With DFT (LDA), we obtain for alpha-LiIO3 (+1% strain applied along the [0001] axis) an energy difference ΔE with respect to the unstrained lattice of 0.222 meV atom⁻¹ and a uniaxial tensile stress (negative in compression) of 0.643 GPa.